Computed values

Within r2SCAN+rVV10, Si$_{19}$B$_{17}$C$_{64}$ glass (2.982 g/cc) (remark: a learned potential made the glass) is found to have a Young's modulus of 372.424 GPa, an average nearest-neighbor bond length of 1.705 Å, a formation energy of 0.464 eV per atom and a pressure of 10.136 GPa.
amorphous Si39C29H18N14 at 1.949 g/cm³ was studied in r2SCAN+rVV10 (remark: a learned potential made the glass), where its Young's modulus equals 118.806 GPa, its average nearest-neighbor bond length equals 1.869 Å, its formation energy equals -0.129 eV per atom and its pressure equals -5.602 GPa.
Within r2SCAN+rVV10, glassy Si₀.₈₃₁C₀.₁₆₉:H (29 at.% H, 2.250 g/cc) (remark: a learned potential made the glass) is found to have a Young's modulus of 97.361 GPa, a mean coordination number of 4.013, an average nearest-neighbor bond length of 2.241 Å, a formation energy of 0.182 eV per atom and a pressure of 4.551 GPa.
glassy Si:H (36 at.% H, 1.839 g/cc) was studied in r2SCAN+rVV10 (remark: a learned potential made the glass), where its Young's modulus equals 53.061 GPa, its mean coordination number equals 4.000, its average nearest-neighbor bond length equals 2.344 Å, its formation energy equals 0.175 eV per atom and its pressure equals 0.699 GPa.